Calculated properties

| Compound | Symmetry | Case | Method | Remark | Maximum zone-center phonon frequency (no LO-TO splitting) [1/cm] | lab value |
|---|---|---|---|---|---|---|
| Zr3N2S | P63/mmc | - | MACE-MPA-0 (machine-learned potential) | without LO-TO splitting | 443 | - |
| OsO4 | I-42m | at 2 GPa | HSE06+D3 | without LO-TO splitting | 1070 | - |
| orthorhombic Ca2Al2Se5 | Ima2, #46 | - | r²SCAN | without LO-TO splitting | 368 | - |
| monoclinic HfSnSe2Te2 | C2/m, #12 | - | PET-MAD-S 1.6 (machine-learned potential) | doubtful: it relaxed to a cell whose proportions differ from the given one's by over 8%; without LO-TO splitting | 203 | - |
| HfZrGe2O8 | I-4m2 | -3% biaxial strain in the (100) plane | PBEsol | without LO-TO splitting | 962 | - |
| triclinic gallium(III) chloride | P-1, #2 | - | rVV10 | without LO-TO splitting | 424 | - |
| hexagonal SrHgSi | P6_3/mmc, #194 | - | rev-vdW-DF2 | without LO-TO splitting | 254 | - |
| graphite (C) | P63/mmc | +1% uniaxial strain along [1-100] | vdW-DF3-opt1 | without LO-TO splitting | 1569 | unstrained C (graphite, P63/mmc): highest zone-centre phonon = 1587 cm⁻¹ (single crystal, E1u mode, infrared-active) |